Calculated properties

reaction Rh(EtCp)(cod)* → Rh(EtCp)* + cod* on Rh(211) precovered with 7.9 O per nm², 1.78 nm² cell, cod: 1,5-cyclooctadiene by rev-vdW-DF2 (remark: the layer rearranges into a higher form than its reference, and a lower one may exist; DFT didn't follow the whole path) → Rh-C distance in the transition state (breaking bond) 2.92 Å, magnitude of the transition state's imaginary frequency (rigid slab) 45 cm-1, net Bader charge on the adsorbate in the transition state 0.40 e, zero-point correction to the forward barrier -0.09 eV